DFT results

Pb2SnGeTe4 (R-3m, no. 166), temperature: 300 / PET-OMAD, anharmonic (SCPH), static frequency at 300 K (on a structure that the potential relaxed and DFT didn't) / static SCPH frequency of the lowest zone-center optical mode at room temperature using an MLIP: 39 cm^-1
β-AgBiSe2, temperature: 300 / PET-OMAD, anharmonic (SCPH), static frequency at 300 K (on a structure that the potential relaxed and DFT didn't) / static SCPH frequency of the lowest zone-center optical mode at room temperature using an MLIP: 64 cm^-1
GaAlSnSb2 (Pnma, no. 62), temperature: 300 / PET-MAD, anharmonic (SCPH), static frequency at 300 K, on a structure that the potential relaxed and DFT didn't / static SCPH frequency of the lowest zone-center optical mode at room temperature using an MLIP: 25 cm^-1
Ga2SbP (I-42d, no. 122), temperature: 300 / PET-MAD, anharmonic (SCPH), static frequency at 300 K, on a structure that the potential relaxed and DFT didn't / static SCPH frequency of the lowest zone-center optical mode at room temperature using an MLIP: 74 cm^-1
LiZn4P3 (R-3m), temperature: 300 / PET-OMAD, anharmonic (SCPH), static frequency at 300 K (on a structure that the potential relaxed and DFT didn't) / static SCPH frequency of the lowest zone-center optical mode at room temperature using an MLIP: -36 cm^-1
SrSn4Te5 (I4/mmm, no. 139), temperature: 300 / PET-OMAD, anharmonic (SCPH), static frequency at 300 K (on a structure that the potential relaxed and DFT didn't) / static SCPH frequency of the lowest zone-center optical mode at room temperature using an MLIP: 22 cm^-1
CsScO2 (Fd-3m, no. 227), temperature: 300 / PET-OMAD, anharmonic (SCPH), static frequency at 300 K (on a structure that the potential relaxed and DFT didn't) / static SCPH frequency of the lowest zone-center optical mode at room temperature using an MLIP: -79 cm^-1
cubic NaTaO3, temperature: 300 / PET-OMAD, anharmonic (SCPH), static frequency at 300 K, on a structure that the potential relaxed and DFT didn't / static SCPH frequency of the lowest zone-center optical mode at room temperature using an MLIP: 116 cm^-1
SrPdH3 (Pm-3m, no. 221), temperature: 300 / PET-MAD, anharmonic (SCPH), static frequency at 300 K, on a structure that the potential relaxed and DFT didn't / static SCPH frequency of the lowest zone-center optical mode at room temperature using an MLIP: 125 cm^-1
NaAgBr2 (R-3m, no. 166), temperature: 300 / PET-OMAD, anharmonic (SCPH), static frequency at 300 K (on a structure that the potential relaxed and DFT didn't) / static SCPH frequency of the lowest zone-center optical mode at room temperature using an MLIP: 55 cm^-1
Li2TlInO4 (I-4m2, no. 119), temperature: 300 / PET-OMAD, anharmonic (SCPH), static frequency at 300 K (on a structure that the potential relaxed and DFT didn't) / static SCPH frequency of the lowest zone-center optical mode at room temperature using an MLIP: 106 cm^-1
SrAlSbTe (P3m1, no. 156), temperature: 300 / PET-OMAD, anharmonic (SCPH), static frequency at 300 K, on a structure that the potential relaxed and DFT didn't / static SCPH frequency of the lowest zone-center optical mode at room temperature using an MLIP: 52 cm^-1
RbNbCl6 (R-3, no. 148), temperature: 300 / PET-OMAD, anharmonic (SCPH), static frequency at 300 K (on a structure that the potential relaxed and DFT didn't) / static SCPH frequency of the lowest zone-center optical mode at room temperature using an MLIP: 23 cm^-1
CsF (Fm-3m, no. 225), temperature: 300 / PET-MAD, anharmonic (SCPH), static frequency at 300 K (on a structure that the potential relaxed and DFT didn't) / static SCPH frequency of the lowest zone-center optical mode at room temperature using an MLIP: 114 cm^-1
K2BaSnTe4 (I-42m, no. 121), temperature: 300 / PET-OMAD, anharmonic (SCPH), static frequency at 300 K (on a structure that the potential relaxed and DFT didn't) / static SCPH frequency of the lowest zone-center optical mode at room temperature using an MLIP: 39 cm^-1
Cs3RhClF5 (Cm, no. 8), temperature: 300 / PET-MAD, anharmonic (SCPH), static frequency at 300 K, on a structure that the potential relaxed and DFT didn't / static SCPH frequency of the lowest zone-center optical mode at room temperature using an MLIP: 48 cm^-1